Relaxed structures from a DFT study of these cases:
- an N vacancy with added 2 H near the interface of Al2SiO5 on GaN(0001)
- an N vacancy near the interface of Al2SiO5 on GaN(0001)

They can include metastable forms and reference structures, such as a clean host or a free molecule. Learned potentials proposed many of the starting structures, and made any amorphous part.

A periodic cell (Al30Ga75H6N74O76Si15, charge -4, net moment 1 μB), relaxed in r2SCAN:
276
Lattice="11.4785 0 0 -0.4415 11.47 0 0.5053 -0.5656 23.5528" pbc="T T T"
N 3.575 0.928 0.008
N 0.453 1.667 0.042
N 7.224 8.609 0.027
N 0.986 10.14 0.021
N 2.684 3.972 0.069
N 8.062 5.557 0.063
N 10.271 7.852 0.05
N 9.367 10.875 0.058
Ga 8.44 0.731 0.502
Ga 5.373 1.499 0.494
Ga 3.627 7.539 0.547
Ga 10.67 3.009 0.642
Ga 7.559 3.734 0.551
Ga 4.497 4.525 0.579
Ga 1.407 5.306 0.629
Ga 9.861 6.009 0.616
Ga 6.683 6.832 0.627
Ga 5.837 9.843 0.57
Ga 2.81 10.56 0.595
Ga 2.232 2.196 0.68
Ga 0.575 8.337 0.655
Ga 8.919 9.089 0.724
Ga -0.348 11.381 0.709
N 8.453 0.692 2.477
N 5.378 1.451 2.463
N 7.578 3.745 2.508
N 4.5 4.507 2.534
N 3.601 7.566 2.524
N 5.829 9.885 2.526
N 2.74 10.619 2.541
N 2.272 2.198 2.593
N 10.666 2.988 2.574
N 1.407 5.304 2.565
N 9.807 6.044 2.561
N 6.706 6.818 2.574
N 0.545 8.337 2.578
N 8.928 9.104 2.632
N -0.366 11.376 2.615
Ga 6.693 0.195 3.186
Ga 3.627 0.929 3.199
Ga 0.502 1.702 3.239
Ga 8.89 2.47 3.187
Ga 5.813 3.227 3.176
Ga 2.737 4.007 3.186
Ga 11.125 4.769 3.22
Ga 8.026 5.528 3.193
Ga 4.931 6.293 3.187
Ga 1.869 7.067 3.238
Ga 10.256 7.821 3.241
Ga 7.136 8.601 3.225
Ga 4.063 9.347 3.196
Ga 0.986 10.121 3.245
Ga 9.331 10.904 3.239
N 6.689 0.19 5.138
N 3.602 0.934 5.132
N 8.901 2.464 5.132
N 5.809 3.224 5.121
N 2.73 4.01 5.116
N 8.027 5.526 5.139
N 4.932 6.296 5.132
N 4.054 9.356 5.142
N 0.499 1.692 5.157
N 11.124 4.759 5.153
N 1.853 7.067 5.168
N 10.247 7.83 5.176
N 7.137 8.601 5.167
N 0.964 10.125 5.175
N 9.341 10.894 5.174
Ga 8.451 0.691 5.822
Ga 5.342 1.452 5.832
Ga 2.275 2.224 5.782
Ga 10.67 2.972 5.807
Ga 7.571 3.732 5.785
Ga 4.492 4.507 5.785
Ga 1.417 5.272 5.801
Ga 9.799 6.034 5.79
Ga 6.691 6.806 5.788
Ga 3.625 7.577 5.815
Ga 0.541 8.346 5.838
Ga 8.907 9.106 5.819
Ga 5.804 9.879 5.825
Ga 11.555 -0.081 5.851
Ga 2.733 10.633 5.853
N 2.223 2.265 7.668
N 10.666 2.976 7.741
N 7.576 3.732 7.722
N 4.488 4.508 7.717
N 1.408 5.287 7.73
N 9.808 6.034 7.722
N 6.691 6.806 7.728
N 3.628 7.562 7.746
N 11.55 -0.088 7.797
N 8.462 0.685 7.759
N 5.312 1.456 7.754
N 0.544 8.342 7.77
N 8.914 9.102 7.762
N 5.801 9.879 7.768
N 2.72 10.608 7.775
Ga 8.028 5.526 8.324
Ga 6.655 0.228 8.412
Ga 0.539 1.712 8.439
Ga 8.914 2.472 8.394
Ga 5.79 3.219 8.401
Ga 2.724 3.985 8.393
Ga 11.138 4.751 8.366
Ga 4.924 6.27 8.407
Ga 1.873 7.051 8.403
Ga 10.256 7.823 8.371
Ga 7.133 8.596 8.388
Ga 4.03 9.343 8.47
Ga 0.984 10.131 8.488
Ga 9.34 10.884 8.457
Ga 3.498 0.967 8.639
H 4.229 0.074 10.241
N 8.072 5.551 10.247
N 6.712 0.261 10.32
N 8.945 2.495 10.343
N 5.855 3.264 10.321
N 2.74 4.034 10.325
N 11.153 4.746 10.318
N 4.958 6.221 10.348
N 1.884 7.02 10.335
N 10.282 7.791 10.302
N 7.149 8.578 10.323
N 0.516 1.705 10.379
N 4.099 9.167 10.409
N 9.336 10.864 10.434
N 0.95 10.07 10.45
Ga 9.825 6.027 10.85
Ga 2.607 2.045 10.857
Ga 7.594 3.785 10.86
Ga 6.708 6.782 10.879
Ga 0.566 8.281 10.929
Ga 5.82 9.917 10.897
Ga 11.571 -0.057 11.033
Ga 8.437 0.717 10.977
Ga 10.716 2.975 10.973
Ga 4.497 4.453 10.994
Ga 1.442 5.246 10.951
Ga 8.918 9.031 11.01
Ga 5.216 1.475 11.12
Ga 3.651 7.445 11.117
Ga 2.863 10.497 11.236
H 2.585 0.423 11.652
H 9.052 8.664 12.496
O 6.089 10.351 12.615
O 7.686 3.871 12.719
O 9.815 5.751 12.723
O 6.839 6.428 12.681
O 2.18 2.422 12.808
O 0.938 8.143 12.767
O 11.182 0.372 12.931
O 8.471 1.103 12.868
O 11.001 3.17 12.916
O 4.243 4.194 12.883
O 1.177 5.445 12.866
O 3.594 6.987 12.901
O 5.665 1.895 13.014
O 3.4 9.949 13.005
Al 3.904 2.228 13.426
Al 0.661 1.864 13.477
Al 7.284 2.31 13.475
Al 11.133 4.839 13.469
Al 8.211 5.478 13.489
Al 2.156 6.633 13.771
Al 9.613 0.174 13.881
O 8.192 10.103 14.044
Si 6.498 10.09 14.103
Si 0.57 8.801 14.189
Al 6.333 7.046 14.275
Si 2.918 10.679 14.323
O 3.489 0.789 14.38
Si 4.288 4.743 14.411
O 1.332 10.194 14.469
O 8.116 7.048 14.628
O 10.523 8.824 14.562
O 5.977 8.665 14.65
O 8.729 4.547 14.899
O 5.546 5.605 14.875
Al 8.841 8.629 14.856
O 4.087 3.216 15.081
O 2.954 5.485 15.095
O 1.199 7.533 15.097
O 6.538 -0.285 15.191
O 0.768 1.797 15.18
O 7.412 2.35 15.173
O 11.195 5.255 15.273
O 9.843 0.635 15.515
O 3.575 10.295 15.858
Si 9.764 4.772 16.027
Al 0.114 6.767 16.416
Al 1.038 0.81 16.494
O 8.622 9.176 16.453
Al 5.61 -0.368 16.626
Si 6.731 2.421 16.571
Al 3.644 2.432 16.674
O 5.333 1.534 16.775
O 10.09 3.354 16.825
Al 2.786 5.057 16.924
O 0.766 10.586 16.893
Al 9.488 1.385 16.971
O 1.781 3.537 16.971
O 9.71 6.115 16.978
O 2.698 0.997 17.182
O 6.639 3.877 17.212
O 1.474 6.19 17.41
O 11.183 8.142 17.431
Al 2.659 10.666 17.365
O 7.785 1.574 17.567
Al 11.715 3.231 17.656
O 4.031 3.899 17.702
O 3.897 6.624 17.671
O 6.716 6.782 17.725
Si 8.144 9.688 17.85
O 6.531 10.118 17.77
O 11.315 1.388 17.868
Si 0.408 9.427 17.983
Al 8.436 6.739 18.221
O 2.047 9.071 18.191
O 4.207 10.851 18.216
O 9.366 -0.31 18.254
Al 2.418 7.331 18.431
Si 5.321 6.904 18.505
Al 5.571 4.083 18.565
O 8.435 8.432 18.854
O 11.302 4.109 19.103
Al 10.756 0.156 19.231
O 4.957 8.312 19.247
Al 5.43 10.074 19.207
O 11.256 10.2 19.218
O 8.815 5.31 19.272
Al 7.539 1.729 19.395
O 9.164 2.549 19.438
O 5.377 5.585 19.526
O 6.192 2.819 19.618
Si 9.763 4.09 19.639
O 7.069 0.088 19.963
O 2.056 6.961 20.033
O 10.683 0.905 20.884
O 5.336 10.018 21.064
O 1.743 -0.368 21.285
O 7.665 1.996 21.325
O 1.41 2.571 21.288
O 10.133 3.816 21.266
O 2.315 4.732 21.291
O 9.378 7.308 21.287
O 6.345 7.495 21.322
O 2.917 9.043 21.337
O 8.02 9.852 21.321
O 4.597 2.628 21.386
O 0.258 6.024 21.444
O 0.227 8.646 21.435
Al 9.437 2.145 21.529
Si 6.231 2.941 21.509
O 6.692 4.484 21.476
Al 5.661 5.876 21.502
Si 2.415 6.362 21.481
O 4.046 6.682 21.471
Al 4.597 8.44 21.533
Si 6.738 10.806 21.472
Al 0.455 4.239 21.581
Al 0.824 0.993 21.748
Al 7.918 8.14 21.687
Al 3.04 3.211 21.784
Si 1.512 9.594 21.807
Si 10.862 7.318 21.853
H 4.034 0.36 22.54
H 8.528 5.006 22.596
H 9.87 10.235 22.592
N 7.161 -0.333 23.232
N 2.302 6.533 23.342
N 9.457 1.939 23.414
N 6.299 2.699 23.394
N 11.683 4.177 23.501
N 5.463 5.724 23.507
N 4.62 8.737 23.479

A periodic cell (Al30Ga75H6N74O76Si15, charge -4, net moment 1 μB), relaxed in r2SCAN:
276
Lattice="11.4785 0 0 -0.4415 11.47 0 0.5053 -0.5656 23.5528" pbc="T T T"
N 0.477 1.668 0.034
N 8.089 5.561 0.046
N 10.291 7.851 0.036
N 7.249 8.614 0.011
N 1.009 10.141 0.011
N 9.395 10.876 0.044
N 2.704 3.972 0.064
Ga 8.467 0.731 0.486
Ga 5.398 1.502 0.478
Ga 7.584 3.741 0.54
Ga 3.648 7.54 0.541
Ga 10.698 3.008 0.642
Ga 4.517 4.529 0.569
Ga 1.429 5.304 0.629
Ga 9.886 6.012 0.609
Ga 6.71 6.835 0.614
Ga 0.594 8.338 0.644
Ga 5.861 9.846 0.552
Ga 2.834 10.562 0.582
Ga 2.255 2.196 0.674
Ga 8.944 9.091 0.71
Ga -0.321 11.383 0.703
N 8.492 0.695 2.459
N 5.41 1.456 2.45
N 7.613 3.753 2.495
N 4.52 4.512 2.526
N 3.625 7.565 2.518
N 5.858 9.881 2.507
N 2.768 10.62 2.533
N 2.301 2.199 2.591
N 10.701 2.989 2.576
N 1.435 5.302 2.568
N 9.838 6.046 2.556
N 6.734 6.818 2.563
N 0.572 8.336 2.57
N 8.958 9.104 2.621
N -0.333 11.381 2.612
Ga 6.734 0.19 3.144
Ga 5.847 3.241 3.146
Ga 3.658 0.93 3.181
Ga 0.536 1.704 3.243
Ga 8.922 2.474 3.172
Ga 2.763 4.004 3.189
Ga 11.153 4.772 3.22
Ga 8.057 5.534 3.184
Ga 4.958 6.296 3.177
Ga 1.894 7.067 3.234
Ga 10.285 7.822 3.235
Ga 7.167 8.6 3.21
Ga 4.094 9.345 3.175
Ga 1.014 10.119 3.232
Ga 9.365 10.902 3.226
N 6.75 0.176 5.094
N 3.647 0.933 5.128
N 8.942 2.471 5.123
N 5.853 3.252 5.09
N 2.757 3.998 5.135
N 8.062 5.535 5.135
N 4.959 6.294 5.129
N 4.088 9.349 5.127
N 0.546 1.695 5.176
N 11.157 4.761 5.159
N 1.88 7.064 5.172
N 10.281 7.832 5.176
N 7.172 8.597 5.156
N 0.997 10.122 5.17
N 9.388 10.889 5.165
Ga 5.428 1.463 5.721
Ga 11.592 -0.084 5.85
Ga 8.504 0.692 5.789
Ga 2.319 2.216 5.792
Ga 10.706 2.976 5.804
Ga 7.612 3.744 5.768
Ga 4.521 4.508 5.781
Ga 1.447 5.273 5.809
Ga 9.831 6.04 5.789
Ga 6.719 6.807 5.78
Ga 3.653 7.573 5.807
Ga 0.57 8.345 5.84
Ga 8.938 9.106 5.811
Ga 5.84 9.874 5.793
Ga 2.768 10.616 5.807
N 5.446 1.477 7.629
N 8.529 0.694 7.729
N 2.306 2.208 7.729
N 10.721 2.977 7.749
N 7.618 3.744 7.715
N 4.507 4.502 7.726
N 1.444 5.27 7.749
N 9.838 6.042 7.728
N 6.705 6.808 7.726
N 3.645 7.566 7.745
N 5.825 9.881 7.74
N 11.588 -0.087 7.806
N 0.576 8.354 7.784
N 8.935 9.104 7.762
N 2.751 10.61 7.756
Ga 6.737 0.218 8.341
Ga 3.685 0.939 8.303
Ga 8.053 5.543 8.316
Ga 8.953 2.479 8.378
Ga 5.835 3.233 8.363
Ga 2.752 3.972 8.432
Ga 11.162 4.759 8.377
Ga 4.938 6.275 8.409
Ga 1.895 7.051 8.412
Ga 10.28 7.832 8.378
Ga 7.149 8.599 8.38
Ga 0.564 1.701 8.454
Ga 4.06 9.34 8.46
Ga 1.007 10.139 8.51
Ga 9.373 10.88 8.451
H 3.931 1.257 9.833
N 6.781 0.254 10.241
N 8.062 5.566 10.243
N 8.949 2.512 10.335
N 5.839 3.268 10.305
N 11.156 4.761 10.333
N 1.886 7.027 10.347
N 10.279 7.804 10.311
N 7.122 8.593 10.319
N 0.496 1.702 10.406
N 2.72 3.948 10.368
N 4.924 6.243 10.358
N 4.035 9.293 10.393
N 9.334 10.864 10.434
N 0.925 10.103 10.492
Ga 7.596 3.805 10.846
Ga 9.818 6.042 10.855
Ga 6.688 6.795 10.874
Ga 5.787 9.951 10.879
Ga 8.466 0.73 10.957
Ga 5.392 1.477 11.031
Ga 10.703 3.002 10.989
Ga 4.465 4.46 11.008
Ga 1.455 5.244 10.962
Ga 0.565 8.29 10.951
Ga 8.896 9.033 11.01
Ga 11.528 -0.057 11.076
Ga 2.415 1.948 11.119
Ga 3.638 7.531 11.12
Ga 2.748 10.68 11.313
H 4.568 0.146 11.384
H 9.014 8.672 12.498
O 6.021 10.376 12.604
O 7.634 3.882 12.704
O 9.782 5.766 12.728
O 6.808 6.435 12.674
O 8.382 1.115 12.847
O 0.927 8.155 12.796
O 5.56 1.928 12.921
O 10.936 3.193 12.94
O 4.186 4.202 12.901
O 1.159 5.467 12.871
O 3.577 7.022 12.897
O 11.093 0.404 12.968
O 2.067 2.468 12.986
O 3.269 9.949 13.034
Al 7.188 2.326 13.441
Al 3.833 2.263 13.497
Al 11.111 4.869 13.473
Al 8.174 5.488 13.49
Al 0.53 1.882 13.588
Al 2.129 6.681 13.764
Al 9.504 0.19 13.89
O 8.118 10.105 14.035
Si 6.424 10.098 14.091
Si 0.524 8.819 14.211
Al 6.29 7.057 14.263
O 3.453 0.797 14.409
Si 4.253 4.765 14.425
Si 2.845 10.688 14.365
O 10.469 8.826 14.541
O 1.245 10.234 14.511
O 8.068 7.061 14.627
O 5.909 8.67 14.631
O 8.693 4.551 14.893
O 5.524 5.612 14.871
Al 8.791 8.641 14.85
O 7.255 2.385 15.129
O 4.059 3.239 15.111
O 2.931 5.521 15.101
O 1.161 7.554 15.118
O 6.457 -0.276 15.177
O 0.646 1.801 15.287
O 11.172 5.255 15.276
O 9.708 0.675 15.51
O 3.514 10.296 15.885
Si 9.731 4.774 16.019
Al 0.089 6.763 16.436
O 8.606 9.209 16.443
Al 1.01 0.776 16.548
Al 5.564 -0.345 16.637
Si 6.664 2.436 16.566
Al 3.575 2.462 16.72
O 5.271 1.548 16.798
O 10.062 3.351 16.798
O 1.804 3.534 16.942
Al 2.786 5.082 16.935
O 0.738 10.562 16.936
Al 9.452 1.393 17.002
O 9.684 6.122 16.964
O 2.661 0.992 17.218
O 6.605 3.894 17.208
O 1.462 6.193 17.421
Al 2.628 10.658 17.41
O 7.731 1.582 17.538
O 11.155 8.127 17.464
Al 11.709 3.216 17.583
O 4.009 3.921 17.739
O 3.887 6.635 17.674
O 6.707 6.789 17.719
Si 8.118 9.702 17.843
O 6.506 10.131 17.761
O 11.29 1.378 17.876
Si 0.374 9.409 18.03
Al 8.426 6.74 18.225
O 2.017 9.067 18.239
O 4.184 10.853 18.233
O 9.335 -0.288 18.252
Al 2.409 7.331 18.448
Si 5.317 6.914 18.505
Al 5.561 4.096 18.579
O 8.415 8.443 18.838
O 11.305 4.107 19.026
Al 10.724 0.163 19.244
O 4.953 8.321 19.246
Al 5.422 10.084 19.21
O 11.2 10.19 19.244
O 8.822 5.301 19.258
Al 7.54 1.74 19.378
O 9.174 2.538 19.362
O 5.379 5.599 19.529
O 6.199 2.831 19.617
Si 9.781 4.075 19.593
O 7.063 0.104 19.953
O 2.066 6.952 20.047
O 10.687 0.91 20.889
O 5.352 10.022 21.061
O 10.161 3.791 21.218
O 1.749 -0.373 21.267
O 7.696 2.017 21.301
O 1.426 2.57 21.278
O 2.332 4.73 21.291
O 9.396 7.325 21.264
O 6.364 7.504 21.308
O 2.939 9.053 21.323
O 8.037 9.865 21.296
O 4.617 2.634 21.383
O 0.244 6.004 21.427
O 0.256 8.633 21.422
Al 9.458 2.144 21.541
Si 6.251 2.951 21.501
O 6.713 4.494 21.464
Al 5.684 5.885 21.502
Si 2.446 6.356 21.488
O 4.069 6.687 21.47
Al 4.616 8.444 21.526
Si 6.754 10.816 21.458
Al 0.47 4.234 21.582
Al 0.84 0.993 21.74
Al 7.937 8.153 21.67
Al 3.056 3.207 21.78
Si 10.877 7.312 21.837
Si 1.531 9.592 21.797
H 4.055 0.365 22.528
H 8.556 5.013 22.579
H 9.907 10.235 22.577
N 7.185 -0.325 23.215
N 2.32 6.531 23.336
N 9.482 1.944 23.414
N 6.324 2.705 23.381
N 4.104 0.365 23.55
N 11.704 4.174 23.496
N 5.487 5.728 23.499
N 4.641 8.737 23.469

A periodic cell (Al30Ga75H6N74O76Si15, charge -3), relaxed in r2SCAN:
276
Lattice="11.4785 0 0 -0.4415 11.47 0 0.5053 -0.5656 23.5528" pbc="T T T"
N 3.594 0.921 0.006
N 0.473 1.659 0.039
N 10.287 7.842 0.04
N 7.244 8.605 0.024
N 1.005 10.132 0.015
N 2.7 3.963 0.067
N 8.082 5.55 0.055
N 9.389 10.867 0.053
Ga 8.463 0.719 0.498
Ga 5.392 1.493 0.487
Ga 7.576 3.732 0.549
Ga 3.645 7.531 0.546
Ga 10.693 3 0.644
Ga 4.514 4.518 0.572
Ga 1.421 5.294 0.625
Ga 9.882 6.002 0.608
Ga 6.705 6.825 0.622
Ga 0.59 8.328 0.647
Ga 5.855 9.835 0.563
Ga 2.828 10.552 0.588
Ga 2.251 2.188 0.678
Ga 8.943 9.08 0.716
Ga -0.325 11.373 0.706
N 8.482 0.682 2.47
N 5.404 1.443 2.46
N 7.602 3.739 2.504
N 4.518 4.498 2.531
N 3.623 7.555 2.525
N 5.855 9.872 2.518
N 2.766 10.61 2.54
N 2.296 2.189 2.597
N 10.692 2.98 2.578
N 1.43 5.295 2.566
N 9.832 6.035 2.557
N 6.73 6.805 2.571
N 0.57 8.328 2.574
N 8.956 9.092 2.627
N -0.337 11.368 2.615
Ga 6.725 0.18 3.162
Ga 3.652 0.919 3.189
Ga 0.526 1.693 3.237
Ga 8.913 2.462 3.175
Ga 5.838 3.224 3.159
Ga 2.758 3.999 3.184
Ga 11.149 4.764 3.218
Ga 8.054 5.52 3.188
Ga 4.954 6.283 3.182
Ga 1.891 7.058 3.237
Ga 10.284 7.81 3.237
Ga 7.165 8.587 3.213
Ga 4.089 9.335 3.184
Ga 1.013 10.109 3.239
Ga 9.361 10.89 3.228
N 6.736 0.167 5.118
N 3.636 0.925 5.14
N 8.927 2.457 5.126
N 5.839 3.224 5.11
N 2.751 3.998 5.13
N 8.059 5.513 5.141
N 4.956 6.277 5.136
N 4.084 9.341 5.142
N 0.528 1.686 5.17
N 11.152 4.754 5.159
N 1.88 7.058 5.178
N 10.284 7.82 5.179
N 7.174 8.579 5.16
N 1.003 10.115 5.183
N 9.383 10.877 5.167
Ga 11.589 -0.097 5.845
Ga 8.5 0.677 5.793
Ga 5.407 1.442 5.759
Ga 2.299 2.217 5.766
Ga 10.688 2.971 5.791
Ga 7.598 3.725 5.777
Ga 4.516 4.493 5.785
Ga 1.44 5.268 5.805
Ga 9.826 6.031 5.793
Ga 6.719 6.787 5.78
Ga 3.654 7.561 5.811
Ga 0.572 8.339 5.846
Ga 8.942 9.091 5.809
Ga 5.843 9.853 5.797
Ga 2.77 10.613 5.832
N 8.523 0.671 7.736
N 5.404 1.434 7.693
N 2.263 2.23 7.695
N 10.688 2.978 7.737
N 7.588 3.714 7.73
N 4.501 4.478 7.737
N 9.832 6.034 7.737
N 6.71 6.776 7.727
N 5.846 9.842 7.744
N 11.592 -0.101 7.807
N 1.436 5.275 7.753
N 3.659 7.553 7.754
N 0.59 8.358 7.794
N 8.953 9.085 7.761
N 2.776 10.622 7.806
Ga 6.741 0.172 8.345
Ga 3.627 0.973 8.329
Ga 8.052 5.508 8.322
Ga 0.522 1.702 8.403
Ga 8.932 2.459 8.377
Ga 5.812 3.195 8.402
Ga 2.739 3.981 8.405
Ga 11.153 4.752 8.372
Ga 4.947 6.25 8.411
Ga 1.904 7.053 8.41
Ga 10.3 7.821 8.387
Ga 7.179 8.557 8.367
Ga 4.09 9.319 8.469
Ga 1.028 10.142 8.53
Ga 9.38 10.859 8.452
H 3.442 1.483 9.865
N 6.839 0.138 10.243
N 8.922 2.477 10.336
N 5.766 3.099 10.343
N 11.157 4.75 10.33
N 8.067 5.49 10.251
N 1.922 7.035 10.347
N 10.351 7.795 10.327
N 7.214 8.501 10.309
N 0.422 1.716 10.367
N 2.711 3.985 10.379
N 4.954 6.173 10.365
N 4.16 9.199 10.409
N 9.382 10.834 10.441
N 1.075 10.17 10.515
Ga 7.531 3.726 10.848
Ga 9.82 6.032 10.857
Ga 6.719 6.729 10.882
Ga 5.93 9.824 10.874
Ga 8.495 0.689 10.964
Ga 5.318 1.122 11.024
Ga 2.184 2.207 10.992
Ga 10.642 3.013 10.993
Ga 4.501 4.404 11.031
Ga 1.429 5.291 10.972
Ga 0.647 8.347 10.955
Ga 8.965 8.998 11.02
Ga 11.577 -0.076 11.075
Ga 3.68 7.463 11.133
Ga 3.142 10.674 11.306
H 2.654 0.703 11.507
H 9.021 8.644 12.511
O 6.036 10.358 12.589
O 7.564 3.831 12.706
O 9.765 5.715 12.722
O 6.812 6.402 12.687
O 8.354 1.092 12.844
O 0.97 8.138 12.798
O 5.452 1.821 12.863
O 2.12 2.455 12.908
O 10.973 3.18 12.929
O 4.203 4.16 12.93
O 1.158 5.456 12.879
O 3.592 6.983 12.913
O 11.108 0.409 12.954
O 3.372 10.007 13.062
Al 7.096 2.261 13.405
Al 11.107 4.856 13.484
Al 8.161 5.429 13.493
Al 0.567 1.868 13.571
Al 3.827 2.266 13.585
Al 2.131 6.669 13.775
Al 9.51 0.2 13.888
O 8.13 10.108 14.033
Si 6.435 10.09 14.088
Si 0.538 8.802 14.208
Al 6.317 7.042 14.279
Si 4.259 4.768 14.447
Si 2.862 10.693 14.392
O 3.391 0.809 14.457
O 10.481 8.828 14.514
O 1.28 10.204 14.49
O 8.091 7.04 14.632
O 5.933 8.659 14.625
Al 8.804 8.632 14.841
O 8.705 4.505 14.895
O 5.533 5.606 14.888
O 7.145 2.389 15.087
O 2.931 5.512 15.116
O 1.16 7.538 15.122
O 6.441 -0.281 15.161
O 4.055 3.242 15.151
O 0.711 1.792 15.259
O 11.171 5.251 15.277
O 9.716 0.722 15.495
O 3.524 10.299 15.903
Si 9.735 4.765 16.025
Al 0.086 6.757 16.443
O 8.617 9.224 16.427
Al 5.579 -0.354 16.649
Al 1.028 0.797 16.559
Si 6.648 2.438 16.56
O 5.264 1.54 16.82
Al 3.578 2.459 16.773
O 10.081 3.359 16.825
O 0.746 10.571 16.919
Al 9.462 1.397 17.01
O 1.8 3.53 16.977
Al 2.785 5.082 16.96
O 9.683 6.117 16.965
O 6.601 3.893 17.207
O 2.665 0.994 17.266
O 1.454 6.191 17.435
O 11.152 8.137 17.446
Al 2.636 10.662 17.432
O 7.732 1.588 17.515
Al 11.711 3.229 17.64
O 3.881 6.634 17.689
O 6.704 6.788 17.717
O 4.009 3.925 17.767
Si 8.125 9.706 17.829
O 6.51 10.136 17.751
O 11.298 1.386 17.881
Si 0.373 9.418 18.012
O 9.339 -0.278 18.24
Al 8.422 6.739 18.226
O 2.012 9.07 18.238
O 4.194 10.849 18.247
Si 5.317 6.914 18.512
Al 2.401 7.334 18.46
Al 5.572 4.098 18.59
O 8.418 8.448 18.825
O 11.304 4.106 19.086
Al 10.724 0.163 19.246
Al 5.435 10.082 19.218
O 11.202 10.194 19.231
O 8.813 5.298 19.261
O 4.963 8.321 19.254
Al 7.538 1.73 19.371
O 9.167 2.532 19.36
O 5.389 5.601 19.537
O 6.201 2.822 19.619
Si 9.761 4.071 19.615
O 7.074 0.089 19.953
O 2.06 6.954 20.059
O 10.679 0.905 20.895
O 5.353 10.022 21.073
O 10.13 3.782 21.24
O 1.742 -0.381 21.271
O 7.688 1.997 21.306
O 1.421 2.561 21.278
O 2.329 4.723 21.292
O 9.389 7.32 21.269
O 6.362 7.501 21.321
O 2.939 9.05 21.332
O 8.04 9.86 21.31
O 4.613 2.622 21.387
O 0.232 5.995 21.429
O 0.251 8.627 21.427
Si 6.247 2.939 21.505
O 6.708 4.482 21.472
Al 5.685 5.879 21.507
Si 2.447 6.348 21.494
O 4.069 6.681 21.476
Al 4.615 8.441 21.532
Si 6.756 10.809 21.468
Al 9.446 2.13 21.556
Al 0.459 4.226 21.568
Al 0.836 0.985 21.744
Al 7.934 8.148 21.685
Al 3.052 3.2 21.78
Si 10.871 7.305 21.839
Si 1.528 9.584 21.8
H 4.052 0.354 22.537
H 8.547 4.999 22.588
H 9.897 10.226 22.586
N 7.184 -0.335 23.228
N 2.318 6.521 23.341
N 9.473 1.931 23.427
N 6.32 2.692 23.388
N 11.697 4.163 23.492
N 5.483 5.718 23.506
N 4.637 8.73 23.478
